DFT results

DFT-r2SCAN gives AsPb2Pd3 (Cmc21) a ⟨V_Bader⟩(Pd) of 18.5 Å^3, a ⟨V_Bader⟩(Pb) of 23.7 Å^3 and a ⟨V_Bader⟩(As) of 17.9 Å^3. DFT-r2SCAN gives Y3Fe2Ni4 (C2/m) a ⟨V_Bader⟩(Y) of 16.1 Å^3, a ⟨V_Bader⟩(Fe) of 17.2 Å^3 and a ⟨V_Bader⟩(Ni) of 18.4 Å^3. DFT-r2SCAN predicts that Au2ZrSn (I4/mmm) has a ⟨V_Bader⟩(Au) of 22.2 Å^3, a ⟨V_Bader⟩(Zr) of 14.4 Å^3 and a ⟨V_Bader⟩(Sn) of 20.5 Å^3. r²SCAN+rVV10 gives LiNa3Te6Th2 (C2/m) a ⟨V_Bader⟩(Na) of 10.2 Å^3, a ⟨V_Bader⟩(Li) of 4.6 Å^3, a ⟨V_Bader⟩(Th) of 23.8 Å^3 and a ⟨V_Bader⟩(Te) of 50.5 Å^3. r²SCAN+rVV10 gives CdCl6RbSc (P-31c) a ⟨V_Bader⟩(Rb) of 28.9 Å^3, a ⟨V_Bader⟩(Cd) of 15.8 Å^3, a ⟨V_Bader⟩(Sc) of 9.6 Å^3 and a ⟨V_Bader⟩(Cl) of 33.3 Å^3. DFT-r2SCAN gives Ag3Sc2Se6Sn (C2/m) a ⟨V_Bader⟩(Ag) of 19.5 Å^3, a ⟨V_Bader⟩(Sc) of 11.1 Å^3, a ⟨V_Bader⟩(Sn) of 19.6 Å^3 and a ⟨V_Bader⟩(Se) of 28.3 Å^3. DFT-r2SCAN predicts that Cu3NiY2 (Pmm2) has a ⟨V_Bader⟩(Y) of 15.6 Å^3, a ⟨V_Bader⟩(Ni) of 19.1 Å^3 and a ⟨V_Bader⟩(Cu) of 19.0 Å^3. DFT-r2SCAN predicts that Mg3AuBi (P21/m) has a ⟨V_Bader⟩(Mg) of 8.0 Å^3, a ⟨V_Bader⟩(Au) of 37.5 Å^3 and a ⟨V_Bader⟩(Bi) of 55.1 Å^3. DFT-r2SCAN predicts that AgFeLa3 (C2/m) has a ⟨V_Bader⟩(La) of 30.6 Å^3, a ⟨V_Bader⟩(Fe) of 22.9 Å^3 and a ⟨V_Bader⟩(Ag) of 32.5 Å^3. DFT-r2SCAN predicts that LuNbOs2 (P4/mmm) has a ⟨V_Bader⟩(Lu) of 12.8 Å^3, a ⟨V_Bader⟩(Nb) of 12.2 Å^3 and a ⟨V_Bader⟩(Os) of 21.9 Å^3. DFT-r2SCAN predicts that Ba3In4Sn4 (Immm) has a ⟨V_Bader⟩(Ba) of 30.1 Å^3, a ⟨V_Bader⟩(In) of 29.9 Å^3 and a ⟨V_Bader⟩(Sn) of 38.0 Å^3. r²SCAN+rVV10 gives C6H4BClFIO2 (P-1) a ⟨V_Bader⟩(F) of 15.2 Å^3. DFT-r2SCAN predicts that Ca2Ga3Si (Pmm2) has a ⟨V_Bader⟩(Ca) of 14.9 Å^3, a ⟨V_Bader⟩(Ga) of 25.2 Å^3 and a ⟨V_Bader⟩(Si) of 27.8 Å^3. DFT-r2SCAN gives BiNiZn (P21/m) a ⟨V_Bader⟩(Ni) of 13.6 Å^3, a ⟨V_Bader⟩(Zn) of 14.5 Å^3 and a ⟨V_Bader⟩(Bi) of 26.1 Å^3. r²SCAN+U gives Li2MgO4Pu (I-4m2) a ⟨V_Bader⟩(Li) of 3.3 Å^3, a ⟨V_Bader⟩(Mg) of 4.8 Å^3, a ⟨V_Bader⟩(Pu) of 15.5 Å^3 and a ⟨V_Bader⟩(O) of 15.3 Å^3. DFT-r2SCAN predicts that AgZrSi2O7 (C2) has a ⟨V_Bader⟩(Ag) of 16.2 Å^3, a ⟨V_Bader⟩(Zr) of 10.2 Å^3, a ⟨V_Bader⟩(Si) of 2.8 Å^3 and a ⟨V_Bader⟩(O) of 14.9 Å^3. DFT-r2SCAN gives Cu2Li2S4U (C2/m) a ⟨V_Bader⟩(Li) of 4.3 Å^3, a ⟨V_Bader⟩(Cu) of 13.0 Å^3, a ⟨V_Bader⟩(U) of 19.0 Å^3 and a ⟨V_Bader⟩(S) of 28.8 Å^3. DFT-r2SCAN predicts that CFeMgMn2 (P4/mmm) has a ⟨V_Bader⟩(Mg) of 5.8 Å^3, a ⟨V_Bader⟩(Mn) of 15.3 Å^3, a ⟨V_Bader⟩(Fe) of 15.7 Å^3 and a ⟨V_Bader⟩(C) of 11.2 Å^3. DFT-r2SCAN gives BaSn (Cmcm) a ⟨V_Bader⟩(Ba) of 32.9 Å^3 and a ⟨V_Bader⟩(Sn) of 47.0 Å^3. r²SCAN+rVV10 gives AtBa2Br3 (P-4m2) a ⟨V_Bader⟩(Ba) of 28.5 Å^3, a ⟨V_Bader⟩(At) of 52.6 Å^3 and a ⟨V_Bader⟩(Br) of 41.5 Å^3. DFT-r2SCAN gives La2EuRhPt2Pb3 (Amm2) a ⟨V_Bader⟩(La) of 21.6 Å^3, a ⟨V_Bader⟩(Eu) of 19.7 Å^3, a ⟨V_Bader⟩(Rh) of 21.4 Å^3, a ⟨V_Bader⟩(Pt) of 28.2 Å^3 and a ⟨V_Bader⟩(Pb) of 26.4 Å^3. DFT-r2SCAN predicts that Ag5Al7Y (Imm2) has a ⟨V_Bader⟩(Y) of 17.0 Å^3, a ⟨V_Bader⟩(Ag) of 22.2 Å^3 and a ⟨V_Bader⟩(Al) of 14.2 Å^3. DFT-r2SCAN predicts that BaAg2In2 (I4/mmm) has a ⟨V_Bader⟩(Ba) of 28.9 Å^3, a ⟨V_Bader⟩(Ag) of 26.1 Å^3 and a ⟨V_Bader⟩(In) of 27.8 Å^3. DFT-r2SCAN gives Ni9Sc2Zr (P63/mmc) a ⟨V_Bader⟩(Sc) of 10.4 Å^3, a ⟨V_Bader⟩(Zr) of 14.0 Å^3 and a ⟨V_Bader⟩(Ni) of 13.3 Å^3.